compound; space group; case; theory; result
hexagonal InN; -; Ca replacing In (Ca_In); HSE06 hybrid DFT; "shortest Ca–N bond length, q = 0 2.29 Å; displacement of Ca from the lattice site in charge state 0 0.08 Å"
InAl7N8; Cm; Ca on Al's site, an ordered alloy, on the 2a site with 4 N neighbours at a mean 1.91 Å; HSE06 hybrid DFT; "shortest Ca–N bond length, q = +1 2.20 Å; displacement of Ca from the lattice site in charge state +1 0.10 Å"